DFT results

Formula & Case & Functional & Remark & a$_{iso}$(⁶⁷Zn) [MHz] & b(⁶⁷Zn) (hyperfine convention A∥ = a + 2b) [MHz] \\
\hline
wurtzite zinc oxide & bismuth dopant on a zinc site (Bi$_\text{Zn}$), charge +2, spin 1/2, about C3v symmetry, nucleus: Zn with 4 O at 1.93 to 2.08 Å, 2.08 Å from the atom with the most spin, mean of 3 alike & r2SCAN on HSE06 geometries & the isotropic part lacks core polarization & -4.36 & 0.57 \\